Calculated properties

Calculations on VNi (R-3m, rhombohedral) with PBEsol+DMFT yield a largest paramagnetic-state d-shell local moment at long times of 0.254 μ_B, a maximum equal-time d-shell moment of 1.921 μ_B and a quasi-particle mass in units of the bare band mass of 1.399.
With r²SCAN, we obtain for TiRhCoCd (F-43m, cubic) a second-order elastic constant C44 of 78.22 GPa, a Poisson's ratio (Hill) of 0.338, a longitudinal sound velocity vl (polycrystalline) of 5.432 km s⁻¹, a shear sound speed (polycrystalline) of 2.690 km s⁻¹ and a Debye temperature derived from elastic moduli of 369.5 K.
Calculations on VNiAs (Pnma) with r²SCAN yield a lattice constant a of 6.162 Å, a b of 3.523 Å, a length of lattice vector c of 7.096 Å, a crystal density of 7.956 g cm⁻³, a mean nearest-neighbour (NN) spacing of 2.361 Å and a shortest As–neighbor distance in the first coordination shell of 2.278 Å.
Calculations on TaV3Ni4 (Pmm2) with PET-OMat-S (machine-learned potential) yield a G_Hill of 68.47 GPa, a Hill-averaged Young's modulus of 184.1 GPa, a Poisson's ratio (Hill) of 0.345, a longitudinal sound velocity vl (polycrystalline) of 5.572 km s⁻¹, a shear sound speed (polycrystalline) of 2.713 km s⁻¹ and a Debye temperature derived from elastic moduli of 389.1 K.
Calculations on Al2TiO5 (Pnnm, orthorhombic) (+2% equibiaxial strain in (010)) with HSE yield an atomic volume of 11.9 Å³/atom.
With LDA, we obtain for CuAlS2 (Fdd2) a 50th-percentile optical transition energy of 5.854 eV.
Calculations on CrSO4 (C2/c, monoclinic) with r²SCAN yield a strong optical absorption onset E_onset at 10 μm⁻¹ of 5.359 eV, a reflectance at 589 nm of 7.268 %, a RI at 589 nm of 1.738, a k (589 nm) of 0.000, a RI at 193 nm of 1.857 and a k (193 nm) of 0.262.
With TM, we obtain for Mo4GaTe4Se4 (F-43m, cubic) (-1.5% equibiaxial strain in (001)) a near-Fermi-level density of states (DOS, window half-width ≈ 0.4 eV) of 0.558 states/eV per atom.
Calculations on Mg4Pt2PdAg (R-3m, rhombohedral) with LDA yield a ΔHf of -0.70 eV per atom.
With PET-OMat-S (machine-learned potential), we obtain for Nb2Mo5 (R-3m, rhombohedral) a ΔHf of -0.08 eV per atom.
Calculations on Sc4CP2 (I4/mmm, tetragonal) with PET-OMat-S (machine-learned potential) yield an atomic volume of 17.9 Å³/atom.
Calculations on Mg3PtAg2 (P4/mmm) with SevenNet-0 (machine-learned potential) yield a G_Hill of 14.44 GPa, a Hill-averaged Young's modulus of 40.68 GPa, a second-order elastic constant C11 of 82.86 GPa, a second-order elastic constant C12 of 78.79 GPa, a second-order elastic constant C13 of 68.24 GPa and a second-order elastic constant C33 of 77.42 GPa.
Calculations on CaRh3Ge2 (P6/mmm) with PBEsol+DMFT yield a largest paramagnetic-state d-shell local moment at long times of 0.044 μ_B, a maximum equal-time d-shell moment of 1.129 μ_B and a quasi-particle mass in units of the bare band mass of 1.077.
Calculations on PuBi (Fm-3m, cubic) with MS1 yield a magnetization M of 2.53 Bohr magnetons per atom.
Calculations on Sc2Si4O11 (P-1, triclinic) with HSE06+D3 yield a calculated minimum direct band gap of 6.080 eV.
With GGA-PBEsol, we obtain for Co7In (Fm-3m, cubic) an atomic volume of 11.5 Å³/atom.
Calculations on C7H9NO2S (P1, triclinic) with revM11 yield a calculated minimum direct band gap of 10.57 eV.
Calculations on Ti3Ir (Fm-3m, cubic) with HSE (remark: not the ground state) yield a calculated electronic band gap of 0.00 eV. In experiments on Ti3Ir (A15, Pm-3n), the band gap is 0 eV (a metal, no gap).
Calculations on Cd2SiGeP3Bi (P1) with LDA yield a ΔHf of -0.01 eV per atom.
With optB88-vdW, we obtain for tetragonal SrCuO2 (pressurized to 8 GPa) an atomic volume of 12.6 Å³/atom.
With r²SCAN, we obtain for AgLi2PSe4 (I-42m, tetragonal) an orientationally averaged effective hole mass (harmonic average) of 0.958 m₀.
With HSE, we obtain for Sr2NbN3 (C2/c, monoclinic) (+2% equibiaxial strain in (001)) a calculated minimum direct band gap of 3.462 eV, a strain energy of 5.690 meV/atom and a half-trace of the in-plane stress tensor (compression negative) of 2.692 GPa.
With PET-OMat-S (machine-learned potential), we obtain for Mg4FeSTe4 (I-4) an atomic volume of 30.7 Å³/atom.
With r²SCAN, we obtain for Y3Ni4Pb4 (Immm, orthorhombic) (with the lattice vectors of Y3Ni4Ge4) a calculated electronic band gap of 0.00 eV.